Calculated properties

r²SCAN run on Ti4C3N (space group Pm-3m), O substituting for N, 1 in 4 finished: D(E) averaged from about 0.4 eV below to about 0.4 eV above E_F = 0.241 states/eV per atom
r²SCAN run on Au3PdSr2Ge4 (space group C222, orthorhombic) finished: volume = 21.0 Å³ per atom